Compound  Space group  Method  Electron band mass [m₀]
trigonal Ba2SrZr2PbO9  No. 164  mTASK  0.56